First-principles data

Task: estimate the GGA-PBE result for an Al substitutional on Pb (AlPb) in PbSi₅ in P3m1 (1/4 substitution).
Answer: density of states N(E) averaged over approximately E_F ± 0.4 eV 0.110 states/eV per atom

Q: What does GGA-PBE give for the (110) surface of B2 CoFe in Pm-3m (6.0 Å film)?
A: The specific surface energy is 2.31 J/m2.

Q: What does GGA-PBEsol give for a neutral N vacancy (next to 3 Hf and 3 Ti) in TiHfCN in R3m (32-atom cell)?
A: The mean outward displacement of first-shell atoms from the defect site is 0.046 Å and the maximum host-atom displacement is 0.082 Å.

Task: estimate the GGA-PBE result for a Cu substitutional on Zr (CuZr) in ordered Hf₀.₅Zr₀.₅O₂ in P2₁ (1/4 substitution).
Answer: unit-cell parameter a 5.163 Å, b 5.175 Å, lattice parameter c 5.368 Å, average nearest-neighbor distance at the 7-coordinate dopant site 2.170 Å and change in cell volume per atom -0.999 %

Q: What does r²SCAN give for the neutral H interstitial (Hᵢ) in rutile TiO₂ in P4₂/mnm (24-atom supercell, O-rich conditions) (remark: doubtful: it includes the strain energy of another functional's geometry)?
A: The defect formation energy is 0.50 eV.

Q: What does PBE+D3(BJ) give for a Bi substitutional on Se (BiSe) (site 3 of 5) in Ti₂ZrSSe₅ in P3m1 (5% Bi-doped)?
A: The unit-cell parameter a is 3.558 Å, the lattice parameter c is 17.70 Å, the average nearest-neighbor distance at the 3-coordinate dopant site is 2.942 Å and the change in cell volume per atom is 0.905 %.

Task: estimate the GGA-PBEsol result for PdNiSi4 in R-3m.
Answer: density of states N(E) averaged over approximately E_F ± 0.4 eV 0.319 states/eV per atom

Task: estimate the PBE+D3 result for ordered Na₀.₅Li₀.₅Ag₃I₄ in F4̄3m.
Answer: direction-averaged hole mass m_h (harmonic mean) 0.551 m₀

Task: estimate the r²SCAN result for a (010) slab of Zr₂CSi in Pmc2₁ (film thickness 15.1 Å).
Answer: specific surface energy 2.10 J/m2

Task: estimate the r²SCAN result for a neutral Si vacancy (VSi) in ordered RuGe₀.₂₅Si₀.₇₅ in R3 (simulation box of 32 atoms).
Answer: mean outward displacement of first-shell atoms from the defect site -0.038 Å and maximum host-atom displacement 0.126 Å

Task: estimate the GGA-PBEsol result for the (11-20) surface of Pb2TeS in R-3m (8.7 Å film).
Answer: specific surface energy 0.33 J/m2

Q: What does PET-OMat-S+D3(BJ) (machine-learned potential) give for a Cl substitutional on Se (ClSe) in zinc-blende CdSe in F4̄3m (1/16 substitution)?
A: The substitution energy E_sub is -0.39 eV.

Q: What does GGA-PBEsol give for a Fe substitutional on Co (FeCo) (6-fold site) in Ti₄Co₇Ge₆ in Im3̄m (1/14 substitution)?
A: The unit-cell parameter a is 7.568 Å, the average nearest-neighbor distance at the 6-coordinate dopant site is 2.365 Å and the change in cell volume per atom is -0.102 %.

Task: estimate the GGA-PBEsol result for CdSiP₂ in R3m.
Answer: calculated band gap 0.00 eV
In the lab, CdSiP2 (I-42d) shows a band gap of 2.2 eV.

Task: estimate the vdW-DF-cx result for a 2D form of beta-Bi₂Pd (2-layer-thick film).
Answer: density of states N(E) averaged over approximately E_F ± 0.2 eV 0.483 states/eV per atom

Task: estimate the Stillinger-Weber (force field) result for the (11-20) surface of CdZnSeTe in P3m1 (8.7 Å film).
Answer: specific surface energy 0.75 J/m2